free-standing (100) film of 6 cation layers cut from body-centred tetragonal (P42/mnm) GaN, indexed with a = 5.5 Å, b = 5.5 Å, c = 3.2 Å, (2×1) slab, each surface with 2 adsorbed H$_{2}$O per 35 Å² by r²SCAN+rVV10 (remark: the same calculation in HSE06 missed its lab check; sensitive to the arrangement of H; the k-mesh can miss a band edge) => ionisation energy from the bulk band edge (mean of both faces) 4.63 eV